First-principles data

We ran PET-OMat-S (machine-learned potential) on Pd4SeS7 [P3m1] (remark: doubtful: it includes the strain energy of another functional's geometry) and found that its energy of mixing from PdSe2 and PdS2 in the P-3m1 structure is 3.163 meV/atom.